Simulation summary

crystal, case, theory, remark, result
monoclinic (P21/c) HfO2 with Ce on 6.25% of the cation sites, "clamped to the polar phase's (001) plane at -2% biaxial strain, in its own lowest orientation, one quasi-random Hf30Ce2O64 cell", DFT (LDA), not checked against measurements, energy relative to the polar o-phase (Pca2_1) film -20.6 meV per formula unit
4H-silicon carbide, "Si-site As adjacent to the N interstitial, 4H polytype, charge +1, spin 1/2, on the quasi-cubic site of Si, about C1 symmetry, nucleus: Si with 1 N at 1.72 Å and 3 C at 1.84 to 1.91 Å, 2.52 Å from the atom with the most spin, mean of 2 alike", r²SCAN on HSE06 geometries, the isotropic part lacks core polarization, ²⁹Si Fermi contact term -76.3 MHz; ²⁹Si anisotropic hyperfine parameter b (with A∥ = a + 2b) -5.02 MHz
aqueous-phase H₃PO₄-mediated hydrolysis of the Si–N linkage in hydrogen-rich nitride or polysilazane modeled as the SiH₃-NHSiH₃ cluster, "1 M etchant, 3 more waters treated explicitly, associative channel", LC-ωPBE-D3(BJ)/SMD//B3LYP-D4, this method missed its lab check; the change with temperature is unreliable; ωB97M-V's Si-N barriers are far below those from measured etch rates, log10 of the reaction rate per bond in 1/s from the Eyring equation at 80 °C with 1 M etchant 4.1; log10 of the reaction rate per bond in 1/s from the Eyring equation at 160 °C with 1 M etchant 4.1
a-InGaZnO₄ model prepared by cooling at 270 K/ps, "O atom (bonded to 1 In and 2 Zn at 1.89 to 2.08 Å), defect-free quenched configuration #6", LAK on r²SCAN geometries, such values missed their lab check; a learned potential made the glass, ¹⁷O C_Q 4.12 MHz